First-principles data

Task: estimate the RPA@r2SCAN result for Ti2TaFe (P4/mmm).
Answer: energy of formation -0.12 eV per atom